DFT results

Formula & Symmetry & Case & Functional & Result \\
\hline
BaSr2Ca3 & P4/mmm & -2% biaxial strain in the (100) plane & HSE06 & density of electronic states g(E) within roughly 0.2 eV on either side of the Fermi level 1.102 states/eV per atom; strain energy -0.268 meV atom⁻¹; mean biaxial stress (tension positive) 0.001 GPa \\
Mn4P2O9 & Pnma & - & r2SCAN & enthalpy of formation -2.24 eV atom⁻¹ \\